{"compound": "SrTe2F10", "space_group": "C2/c", "method": "r2SCAN+rVV10 shifted to the HSE06 gap", "direct absorption edge (α = 1 μm⁻¹) [eV]": 6.71, "calculated excess of the optical onset over the energy gap [eV]": 0.15, "direct absorption edge (α = 10 μm⁻¹) [eV]": 6.78, "direct-transition absorption coefficient α(589 nm) [per μm]": 0.00, "η_max of an ideal 0.5 μm thick solar cell (direct transitions only) [%]": 0.0}
{"compound": "(NH4)2Si(NH3)S3·2NH3", "space_group": "P-1", "method": "r2SCAN+rVV10 shifted to the HSE06 gap", "direct absorption edge (α = 1 μm⁻¹) [eV]": 5.31, "calculated excess of the optical onset over the energy gap [eV]": 0.62, "direct absorption edge (α = 10 μm⁻¹) [eV]": 5.63, "direct-transition absorption coefficient α(589 nm) [per μm]": 0.00, "η_max of an ideal 0.5 μm thick solar cell (direct transitions only) [%]": 0.0}
{"compound": "La5Si3N9", "space_group": "Cmce", "method": "r2SCAN shifted to the HSE06 gap", "direct absorption edge (α = 1 μm⁻¹) [eV]": 3.18, "calculated excess of the optical onset over the energy gap [eV]": 0.26, "direct absorption edge (α = 10 μm⁻¹) [eV]": 3.58, "direct-transition absorption coefficient α(589 nm) [per μm]": 0.00, "η_max of an ideal 0.5 μm thick solar cell (direct transitions only) [%]": 3.0}
{"compound": "KSc(CO3)2", "space_group": "R-3", "method": "r2SCAN shifted to the HSE06 gap", "direct absorption edge (α = 1 μm⁻¹) [eV]": 6.22, "calculated excess of the optical onset over the energy gap [eV]": 0.42, "direct absorption edge (α = 10 μm⁻¹) [eV]": 6.72, "direct-transition absorption coefficient α(589 nm) [per μm]": 0.00, "η_max of an ideal 0.5 μm thick solar cell (direct transitions only) [%]": 0.0}
{"compound": "RbPb2F5", "space_group": "Immm", "method": "r2SCAN shifted to the HSE06 gap", "direct absorption edge (α = 1 μm⁻¹) [eV]": 5.35, "calculated excess of the optical onset over the energy gap [eV]": 0.21, "direct absorption edge (α = 10 μm⁻¹) [eV]": 5.52, "direct-transition absorption coefficient α(589 nm) [per μm]": 0.00, "η_max of an ideal 0.5 μm thick solar cell (direct transitions only) [%]": 0.0}
{"compound": "CaB4O6F2", "space_group": "P-1", "method": "r2SCAN shifted to the HSE06 gap", "direct absorption edge (α = 1 μm⁻¹) [eV]": 8.53, "calculated excess of the optical onset over the energy gap [eV]": 0.81, "direct absorption edge (α = 10 μm⁻¹) [eV]": 9.09, "direct-transition absorption coefficient α(589 nm) [per μm]": 0.00, "η_max of an ideal 0.5 μm thick solar cell (direct transitions only) [%]": 0.0}
{"compound": "Tm2Te4O11", "space_group": "C2/c", "method": "r2SCAN shifted to the HSE06 gap", "remark": "4f levels left out", "direct absorption edge (α = 1 μm⁻¹) [eV]": 4.71, "calculated excess of the optical onset over the energy gap [eV]": 0.09, "direct absorption edge (α = 10 μm⁻¹) [eV]": 4.83, "direct-transition absorption coefficient α(589 nm) [per μm]": 0.00, "η_max of an ideal 0.5 μm thick solar cell (direct transitions only) [%]": 0.0}
{"compound": "barium borophosphate", "space_group": "P3221", "method": "r2SCAN shifted to the HSE06 gap", "direct absorption edge (α = 1 μm⁻¹) [eV]": 8.39, "calculated excess of the optical onset over the energy gap [eV]": 0.86, "direct absorption edge (α = 10 μm⁻¹) [eV]": 8.78, "direct-transition absorption coefficient α(589 nm) [per μm]": 0.00, "η_max of an ideal 0.5 μm thick solar cell (direct transitions only) [%]": 0.0}
{"compound": "K3Ni2F7", "space_group": "I4/mmm", "method": "r2SCAN+U shifted to the HSE06 gap", "direct absorption edge (α = 1 μm⁻¹) [eV]": 6.54, "calculated excess of the optical onset over the energy gap [eV]": 0.23, "direct absorption edge (α = 10 μm⁻¹) [eV]": 6.67, "direct-transition absorption coefficient α(589 nm) [per μm]": 0.00, "η_max of an ideal 0.5 μm thick solar cell (direct transitions only) [%]": 0.0}
{"compound": "BaZnO2", "space_group": "P3121", "method": "r2SCAN shifted to the HSE06 gap", "direct absorption edge (α = 1 μm⁻¹) [eV]": 3.97, "calculated excess of the optical onset over the energy gap [eV]": 0.04, "direct absorption edge (α = 10 μm⁻¹) [eV]": 4.78, "direct-transition absorption coefficient α(589 nm) [per μm]": 0.00, "η_max of an ideal 0.5 μm thick solar cell (direct transitions only) [%]": 0.0}
{"compound": "CsCuZnF6", "space_group": "P312", "method": "r2SCAN shifted to the HSE06 gap", "direct absorption edge (α = 1 μm⁻¹) [eV]": 3.80, "calculated excess of the optical onset over the energy gap [eV]": 0.02, "direct absorption edge (α = 10 μm⁻¹) [eV]": 3.89, "direct-transition absorption coefficient α(589 nm) [per μm]": 0.00, "η_max of an ideal 0.5 μm thick solar cell (direct transitions only) [%]": 0.3}
{"compound": "Sr2CoSi2O7", "space_group": "P-421m", "method": "r2SCAN+U shifted to the HSE06 gap", "direct absorption edge (α = 1 μm⁻¹) [eV]": 4.95, "calculated excess of the optical onset over the energy gap [eV]": 0.43, "direct absorption edge (α = 10 μm⁻¹) [eV]": 6.79, "direct-transition absorption coefficient α(589 nm) [per μm]": 0.00, "η_max of an ideal 0.5 μm thick solar cell (direct transitions only) [%]": 0.0}
{"compound": "Pb5SnBr12", "space_group": "C2/m", "method": "r2SCAN+rVV10 shifted to the HSE06 gap", "direct absorption edge (α = 1 μm⁻¹) [eV]": 3.47, "calculated excess of the optical onset over the energy gap [eV]": 0.59, "direct absorption edge (α = 10 μm⁻¹) [eV]": 4.19, "direct-transition absorption coefficient α(589 nm) [per μm]": 0.00, "η_max of an ideal 0.5 μm thick solar cell (direct transitions only) [%]": 2.3}
{"compound": "Rb2SrP2O7", "space_group": "C2/c", "method": "r2SCAN shifted to the HSE06 gap", "direct absorption edge (α = 1 μm⁻¹) [eV]": 7.76, "calculated excess of the optical onset over the energy gap [eV]": 1.17, "direct absorption edge (α = 10 μm⁻¹) [eV]": 8.61, "direct-transition absorption coefficient α(589 nm) [per μm]": 0.00, "η_max of an ideal 0.5 μm thick solar cell (direct transitions only) [%]": 0.0}
{"compound": "yttrium zirconate", "space_group": "P21", "method": "r2SCAN shifted to the HSE06 gap", "direct absorption edge (α = 1 μm⁻¹) [eV]": 5.95, "calculated excess of the optical onset over the energy gap [eV]": 0.15, "direct absorption edge (α = 10 μm⁻¹) [eV]": 6.29, "direct-transition absorption coefficient α(589 nm) [per μm]": 0.00, "η_max of an ideal 0.5 μm thick solar cell (direct transitions only) [%]": 0.0}
{"compound": "C11H18N2Sn", "space_group": "P-1", "method": "r2SCAN+rVV10 shifted to the HSE06 gap", "direct absorption edge (α = 1 μm⁻¹) [eV]": 3.93, "calculated excess of the optical onset over the energy gap [eV]": 0.00, "direct absorption edge (α = 10 μm⁻¹) [eV]": 4.03, "direct-transition absorption coefficient α(589 nm) [per μm]": 0.00, "η_max of an ideal 0.5 μm thick solar cell (direct transitions only) [%]": 0.1}
{"compound": "ScOF", "space_group": "Pbca", "method": "r2SCAN shifted to the HSE06 gap", "direct absorption edge (α = 1 μm⁻¹) [eV]": 6.68, "calculated excess of the optical onset over the energy gap [eV]": 0.15, "direct absorption edge (α = 10 μm⁻¹) [eV]": 6.95, "direct-transition absorption coefficient α(589 nm) [per μm]": 0.00, "η_max of an ideal 0.5 μm thick solar cell (direct transitions only) [%]": 0.0}
{"compound": "Na5YW4O16", "space_group": "I41/a", "method": "r2SCAN shifted to the HSE06 gap", "direct absorption edge (α = 1 μm⁻¹) [eV]": 6.29, "calculated excess of the optical onset over the energy gap [eV]": 0.11, "direct absorption edge (α = 10 μm⁻¹) [eV]": 6.39, "direct-transition absorption coefficient α(589 nm) [per μm]": 0.00, "η_max of an ideal 0.5 μm thick solar cell (direct transitions only) [%]": 0.0}
{"compound": "K2Ca(TeO3)2", "space_group": "R-3m", "method": "r2SCAN shifted to the HSE06 gap", "direct absorption edge (α = 1 μm⁻¹) [eV]": 4.93, "calculated excess of the optical onset over the energy gap [eV]": 0.04, "direct absorption edge (α = 10 μm⁻¹) [eV]": 4.96, "direct-transition absorption coefficient α(589 nm) [per μm]": 0.00, "η_max of an ideal 0.5 μm thick solar cell (direct transitions only) [%]": 0.0}
{"compound": "C4H12CuN10O8", "space_group": "P21/c", "method": "r2SCAN+rVV10 shifted to the HSE06 gap", "direct absorption edge (α = 1 μm⁻¹) [eV]": 2.86, "calculated excess of the optical onset over the energy gap [eV]": 0.05, "direct absorption edge (α = 10 μm⁻¹) [eV]": 3.62, "direct-transition absorption coefficient α(589 nm) [per μm]": 0.00, "η_max of an ideal 0.5 μm thick solar cell (direct transitions only) [%]": 4.3}
{"compound": "K2CaNpF8", "space_group": "I-4m2", "method": "r2SCAN shifted to the HSE06 gap", "direct absorption edge (α = 1 μm⁻¹) [eV]": 6.83, "calculated excess of the optical onset over the energy gap [eV]": 2.70, "direct absorption edge (α = 10 μm⁻¹) [eV]": 6.97, "direct-transition absorption coefficient α(589 nm) [per μm]": 0.00, "η_max of an ideal 0.5 μm thick solar cell (direct transitions only) [%]": 0.0}
{"compound": "potassium iron(III) pyrophosphate", "space_group": "P21/c", "method": "r2SCAN+U shifted to the HSE06 gap", "direct absorption edge (α = 1 μm⁻¹) [eV]": 4.11, "calculated excess of the optical onset over the energy gap [eV]": 0.07, "direct absorption edge (α = 10 μm⁻¹) [eV]": 4.29, "direct-transition absorption coefficient α(589 nm) [per μm]": 0.00, "η_max of an ideal 0.5 μm thick solar cell (direct transitions only) [%]": 0.0}
{"compound": "C14H10N8S2", "space_group": "P-1", "method": "r2SCAN+rVV10 shifted to the HSE06 gap", "direct absorption edge (α = 1 μm⁻¹) [eV]": 4.01, "calculated excess of the optical onset over the energy gap [eV]": 0.14, "direct absorption edge (α = 10 μm⁻¹) [eV]": 4.72, "direct-transition absorption coefficient α(589 nm) [per μm]": 0.00, "η_max of an ideal 0.5 μm thick solar cell (direct transitions only) [%]": 0.0}
{"compound": "RbBiGeO4", "space_group": "P21/m", "method": "r2SCAN shifted to the HSE06 gap with spin–orbit coupling", "direct absorption edge (α = 1 μm⁻¹) [eV]": 4.17, "calculated excess of the optical onset over the energy gap [eV]": 0.00, "direct absorption edge (α = 10 μm⁻¹) [eV]": 4.46, "direct-transition absorption coefficient α(589 nm) [per μm]": 0.00, "η_max of an ideal 0.5 μm thick solar cell (direct transitions only) [%]": 0.0}